ωB97M-V//ωB97X-D3(BJ) run on F atom loss from gaseous CrOF4 to form CrOF3 (remark: not checked against measurements; the double hybrid and the other functionals disagree) finished: bond dissociation energy at 0 K = 1.36 eV